DFT results

Within r²SCAN+rVV10, a C atom (in C12H33HfN4; bonded to 3 H and N; C-N 1.46 Å; one of 3 alike) of reacted Hf(NEtMe)4 (turned into C12H33HfN4 (with H from the slab, on Hf and O)) on (-111) face of monoclinic-phase HfO2 hydroxylated to 2.3 terminal and 2.3 bridging OH nm⁻² with 2.3 coadsorbed H2O nm⁻² (adsorbed at an areal density of 0.76/nm²) (remark: other products may be lower) is found to have a shortest C–H bond length of 1.09 Å, a longest C–H bond length of 1.10 Å and a height h above the top non-H atom of the adsorbate-free slab of 3.5 Å.